Simulation summary

[GGA-PBEsol] adsorbate-free Ru(0001), band of the symmetric stretch of H bonded to B and Ru (the higher in wavenumber of 2 such; one mode per cell) at the reacting site after the step BH3 → BH2* + H*, cell covering 1.0 square nanometres (remark: such values missed their lab check in r2SCAN+rVV10; the product may have lower forms): harmonic wavenumber = 1848 cm-1
[rev-vdW-DF2] hydroxylated m-HfO2(-111) (2.3 terminal OH and 2.3 μ-OH per nm²), band of the rock of CH3 bonded to Si (the 3rd highest in wavenumber of 3 such; one mode per cell) at the reacting site after the step O-H* + SiMe3Cl → O-SiMe3* + HCl, cell covering 1.3 square nanometres (remark: such values missed their lab check in r2SCAN+rVV10; the product may have lower forms): harmonic wavenumber = 657 cm-1
[GGA-PBEsol] hydroxylated (0001) surface of α-Al2O3 at a bridging OH coverage of 15.3 nm⁻², band of the bend of OH bonded to two Al and Ti (mixed with the bend of OH bonded to two Al; the 4th highest in wavenumber of 4 such; one mode per cell) at the reacting site after the step O-SiMe3* + TiCl4 → O-TiCl3* + SiMe3Cl (earlier: SiMe3(NMe2) binds at O-H and loses NMe2 as HNMe2), cell covering 1.4 square nanometres (remark: such values missed their lab check in r2SCAN+rVV10; the product may have lower forms): harmonic wavenumber = 848 cm-1
[GGA-PBEsol] β-Si3N4(0001) with 6.0 NH2/nm² and 6.0 NH/nm², band of the rock of NH2 bonded to Si (the higher in wavenumber of 2 such; 2 modes per cell) at the reacting site after the step Ru(chd)(CO)3 → Ru(chd)(CO)2* + CO (chd = 1,3-cyclohexadiene), cell covering 1.5 square nanometres (remark: such values missed their lab check in r2SCAN+rVV10; the product may have lower forms; less sure, as it couples to atoms that were held): harmonic wavenumber (intensity-weighted mean) = 857 cm-1
[GGA-PBEsol] amorphous InGaZnO4 with 6.9 OH/nm², band of the Ga-O stretch of O bonded to Ga and Si (mixed with the Si-O stretch of O bonded to Ga and Si; 2 modes per cell) at the reacting site after the step O-H* + O-SiH3* → (O)2SiH2* + H2 (earlier: SiH3(NiPr2) binds at O-H and loses NiPr2 as HNiPr2), cell covering 1.2 square nanometres (remark: such values missed their lab check in r2SCAN+rVV10; one small patch, and a learned potential made the glass; the product may have lower forms): harmonic wavenumber (intensity-weighted mean) = 535 cm-1
[rev-vdW-DF2] low-cristobalite SiO2(101) (single-silanol coverage: 4.9 nm⁻²), band of the O-H stretch of OH bonded to Si (one mode per cell) at the reacting site after the step Si-O-H* + HfCl4 → Si-O-HfCl3* + HCl (earlier: SiCl4 binds at O-H and loses Cl as HCl, then H2O replaces the grafted group's Cl with OH, releasing HCl (three times)), cell covering 1.6 square nanometres (remark: such values missed their lab check in r2SCAN+rVV10; the product may have lower forms): harmonic wavenumber = 3734 cm-1
[RPBE at r2SCAN's lattice] wurtzite gallium mononitride, S on the N site paired with Ca on the Ga site (SN–CaGa), charge 0, C3v symmetry, local vibrational mode: the highest of 2, 2-fold degenerate, in a phonon gap (remark: its lab check passed, but had no case like this): harmonic wavenumber = 413 cm-1
[RPBE at r2SCAN's lattice] zinc-blende gallium monoarsenide [F-43m], Si on the As site paired with N on the As site (SiAs–NAs), charge -1, Cs symmetry, local vibrational mode: the 2nd highest of 6: harmonic wavenumber (64-site cell, one k-point) = 440 cm-1
[r2SCAN+rVV10] adsorbate-free monoclinic WO3(001), band of the antisymmetric Mo-O stretch of O bonded to Mo and W (mixed with the W-O stretch of O bonded to Mo and W; one mode per cell) at the reacting site after the step MoO2Cl2 → MoO2Cl* + Cl*, cell covering 1.1 square nanometres (remark: such values missed their lab check in r2SCAN+rVV10; the product may have lower forms; less sure, as it couples to atoms that were held): harmonic wavenumber = 791 cm-1
[r2SCAN+rVV10] adsorbate-free W(110), band of the W-O stretch of O bonded to Mo and three W (mixed with the Mo-O stretch of O bonded to Mo and three W; the highest in wavenumber of 3 such; one mode per cell) at the reacting site after the step MoO2Cl* → MoO2* + Cl* (earlier: MoO2Cl2 dissociates at its bond to Cl), cell covering 1.1 square nanometres (remark: such values missed their lab check in r2SCAN+rVV10; other bonds also changed, which the equation doesn't show; the product may have lower forms): harmonic wavenumber = 522 cm-1
[GGA-PBEsol] clean Si(001)-2×1, band of the symmetric Si-H stretch of SiH2 bonded to Cl and Ge (one mode per cell) at the reacting site after the step SiH3Cl(g) → SiH2Cl* + H* (at neighbouring atoms of two dimers in one row (bare Si and bare Ge)), 2.4 nm² cell (remark: the product may have lower forms): harmonic wavenumber = 2140 cm-1
[RPBE at r2SCAN's lattice] cubic yttrium sesquioxide, O interstitial (O_i), charge +2, C1 symmetry, local vibrational mode: the 2nd highest of 2, an asymmetric O-O-O stretch (remark: its lab check passed, but had no case like this): harmonic wavenumber = 603 cm-1
[GGA-PBEsol] diamond-cubic germanium, substitutional N dopant paired with a substitutional Ga dopant (NGe–GaGe), at the measured lattice, charge 0, C3v symmetry, local vibrational mode: the highest of 2, 2-fold degenerate: harmonic wavenumber (64-site cell, one k-point) = 403 cm-1
[GGA-PBEsol] adsorbate-free Rh(111), band of the bend of CH bonded to two C and Co (mixed with the C-C stretch of CH bonded to two C and Co; the 4th highest in wavenumber of 6 such; 2 modes per cell) at the reacting site after the step CoCp(CO)2 → Co(C5H5)(CO)* + CO*, cell covering 1.0 square nanometres (remark: such values missed their lab check in r2SCAN+rVV10; the product may have lower forms): harmonic wavenumber (intensity-weighted mean) = 989 cm-1
[RPBE at r2SCAN's lattice] 4H-SiC [P63mc], B on Si's site next to O on C's site, 4H polytype, charge 0, Cs symmetry, local vibrational mode: the only one, mostly of atoms other than the defect's B and O, in a phonon gap (remark: its lab check passed, but had no case like this): harmonic wavenumber = 711 cm-1
[HSE06 at r2SCAN's lattice] CuAu-I ordered GaInAs2, missing As atom paired with Si on the Ga site (VAs–SiGa), In and Ga in alternate (001) planes (the real alloy is mostly random), charge 0, Cs symmetry, local vibrational mode: the 2nd highest of 3: harmonic wavenumber (64-site cell, one k-point) = 302 cm-1